- SiO2 on Si(001) under 1.5% biaxial tension, model's 2 Si atoms bonded to three O and one Si in the Si in a stack: PBEsol on HSE06 geometries (remark: atoms' shifts narrowly missed their lab check; one small model of the interface; the frozen core made Si's shifts 12% too large in test molecules) mean initial-state Si 2p binding energy shift relative to the average in the Si interior 1.22 eV, lowest value of the initial-state Si 2p core-level shift (CLS) with the mean line inside the Si taken as zero 0.79 eV, upper end of the range of initial-state Si 2p BE shifts from the mean line inside the Si 1.65 eV